Simulation summary

According to PET-MAD-S 1.6 (machine-learned potential), CuRhCs4C4 [No. 164] has a volume of 28.4 Å³/atom.